CuMoF8 [I-4m2, tetragonal]
functional: r2SCAN+U
volume: 12.2 Å³/atom

CoScN [P4/nmm, tetragonal]
functional: r2SCAN
energy of formation: -1.23 eV/atom

TiCl2F [P42/mmc, tetragonal]
functional: r2SCAN+U+rVV10
energy of formation: -2.50 eV/atom

NiO [Fm-3m, cubic], transition: Néel
functional: r2SCAN+U+rVV10 fit to orders, mean field
mean-field Néel temperature by the fit to orders: 468 K